{"compound": "thermal ALD of TiSi2 on Si/Ti-terminated C54-TiSi2(131) (axes a < b < c) from Ti(N(CH3)2)2Cl2, then SiH3Cl", "system": "doses: 10 Pa for 2 s then 100 Pa for 10 s, with 5 s purges", "method": "a mean-field microkinetic model on optB88-vdW//rev-vdW-DF2 (worse than guessing on published processes)", "remark": "this model missed its lab check; growth from the precursor alone may be false; the model has no sink for the precursor's carbon, so any that stays limits growth; saturation is unsure, as dense layers rebuild the surface; no growth of TiSi2, with solid SiC favoured; that may be false, as this functional puts deposition too far uphill", "net growth per cycle (GPC) of Si at 100 °C [atoms/nm²]": 0.00, "net growth per cycle (GPC) of Ti at 100 °C [atoms/nm²]": 0.00, "net growth per cycle (GPC) of Si at 200 °C [atoms/nm²]": 0.00, "net growth per cycle (GPC) of Ti at 200 °C [atoms/nm²]": 0.00, "net growth per cycle (GPC) of Si at 300 °C [atoms/nm²]": 0.017, "net growth per cycle (GPC) of Ti at 300 °C [atoms/nm²]": 0.0086}